{"formula": "triclinic Dy2Zn(SO4)2(TeO3)2", "sg": "P-1", "xc": "r2SCAN", "average volume per atom [Å^3/atom]": 13.6}
{"formula": "NaNbB4", "sg": "P6/mmm", "xc": "r2SCAN", "average volume per atom [Å^3/atom]": 10.3}